1. cubic CoBiS (P2₁3): r2SCAN+rVV10 calculated energy gap 0.44 eV
2. monoclinic Ba₂GeAs₂ (P2₁/c): r2SCAN meta-GGA shallow-donor binding energy in the hydrogenic effective-mass approximation 41.2 meV, aB* of a hydrogen-like donor 9.9 angstrom, effective static dielectric constant seen by a point charge 17.1
3. orthorhombic TaAlBr₈ (Cmcm): r2SCAN+rVV10 mean atomic volume 31.8 Å3/atom
4. orthorhombic AlCaB₃O₇ (Cmme): r2SCAN, of the electrons alone, at long wavelengths n_max − n_min 0.010, index of refraction 1.733 [experimental value: refractive index = 1.717 (johachidolite, at 589 nm, single value)]
5. Zn(N3)2 (P21/c), Li on Zn's site: r2SCAN+rVV10, against HSE06's band edges donor depth below Ec 1.96 eV, acceptor transition level relative to the valence band maximum 3.35 eV, depth ΔE of the deepest defect level from the closer of Ec and Ev 1.96 eV, defect luminescence band maximum 0.70 eV, classical barrier for nonradiative carrier capture 0.05 eV
6. Sc5Cu2Sb (I4/mcm): r2SCAN meta-GGA mean atomic volume 20.5 Å3/atom
7. Zr3N4 (Pnma): evGW0 from r2SCAN lowest direct quasiparticle bandgap at the evGW₀ level 2.01 eV [experimental value: Zr3N4 (cubic (c-Zr3N4), I-43d): band gap = 1.6 eV]
8. Mg2HfIn3 (Cmmm), (010) surface: the study of adsorption in BEEF-vdW (on RPBE's structures) BEEF-vdW ensemble uncertainty in the H adsorption energy 0.19 eV
9. Th2Al3Si4 (Cmce), (101) surface: RPBE RPBE E_ads(N₂, molecular) -0.43 eV
10. tetragonal MnTi₅Sb₂ (I4/mcm): r2SCAN meta-GGA incompressibility 113 GPa
11. Ge4SeS3 (P-1): r2SCAN+D4 formation enthalpy -0.27 eV per atom
12. orthorhombic MnLaSi₂ (Cmcm), V_Mn (q = 0) center, Mn-rich: r2SCAN meta-GGA formation enthalpy 1.51 eV
13. trigonal Ta₂Ba₄O₉ (P321): HSE06 hybrid DFT calculated smallest direct band-gap energy Eg,dir 5.72 eV, mass per unit volume 6.75 g cm⁻³, energy above the lowest-energy combination of other phases -50 meV/atom
14. rhombohedral Ti₃N (R3̄c): DFT-LDA mass per unit volume 5.01 g cm⁻³, energy above the lowest-energy combination of other phases 44 meV/atom, N(EF) 0.80 per eV per atom
15. Pd2B (Pnnm), (110) surface: RPBE (remark: on (110), next to B and Pd) activation barrier Ea for N₂(ads) dissociation calculated with the RPBE functional 3.30 eV, RPBE activation energy for N₂ dissociation from the gas phase 3.15 eV, final-state energy EFS for N₂ dissociation (adjacent fragments, RPBE) 2.54 eV, RPBE transition-state energy for N₂ dissociation 3.153 eV
16. orthorhombic TaAgCs₂S₄ (Fddd): r2SCAN+rVV10 mass per unit volume 4.46 g cm⁻³, energy above the lowest-energy combination of other phases -13 meV/atom, cohesive energy of the solid 4.43 eV per atom
17. beta-trisilicon tetranitride, Beᵢ center: the study of a defect in HSE06 (with r2SCAN's lattice and size correction) donor ionisation energy EC − ED calculated with HSE06 1.49 eV, defect acceptor charge transition level (CTL) relative to EV from the HSE06 hybrid functional 4.92 eV, deepest defect level from the nearest band edge (HSE06) 2.79 eV
18. tetragonal Ir₃WTi₄ (P4/mmm): r2SCAN meta-GGA formation enthalpy -0.72 eV per atom
19. CaLaFeMoO6 (P21): r2SCAN+U mean atomic volume 12.2 Å3/atom
20. Ba2CuO3 (Immm), (001) surface: r2SCAN+rVV10 valence band maximum below the vacuum level 2.03 eV
21. Ag3AsS4 (P-43m): r2SCAN meta-GGA calculated energy gap 0.00 eV
22. Zr8BC7 (Fm-3m): r2SCAN meta-GGA net magnetization 0.00 μ_B/atom
23. Zr5CN4 (R-3m): DFT (PBEsol) incompressibility 262 GPa
24. monoclinic TcSn₇Ag₁₆Se₁₆S₈ (Pm): r2SCAN+rVV10 largest local moment 0.55 μB, μ_0M_s 0.00 T, FM stabilisation energy against the most favourable competing order -5 meV per magnetic atom
25. alpha-AgVO3 (C2/c): r2SCAN+U net magnetization 0.00 μ_B/atom
26. hexagonal Ga₃Ba₂Ge (P6̄m2): r2SCAN+rVV10 net magnetization 0.00 μ_B/atom
27. Cu2MgSiSe3S (Pmn21): r2SCAN meta-GGA incompressibility 68 GPa
28. Cr₄InAgS₈ thiospinel: HSE06 hybrid DFT calculated energy gap 1.29 eV
29. monoclinic Sc₂₃Ba₂₄SbO₆₀ (Pm): HSE06 hybrid DFT calculated energy gap 3.03 eV
30. orthorhombic distrontium germanide (Pnma): r2SCANh net magnetization 0.00 μ_B/atom
31. orthorhombic AlSr₃As₃ (Cmce): r2SCAN meta-GGA net magnetization 0.00 μ_B/atom
32. tetragonal FeTa₄Si(110) slab (P4/mcc): r2SCAN meta-GGA (remark: on the second side of (110), next to Ta, at a higher saddle than the lowest, with the bond at 1.16 Å) ETS for H₂O dissociation in r2SCAN -0.854 eV